First-principles data

Q: What does DFT (PBE) give for Zr3TeSe3S2 in R3 (on the lattice of Pt3TeSe3S2)?
A: The density of states N(E) averaged over approximately EF ± 0.2 eV is 0.266 states/eV per atom.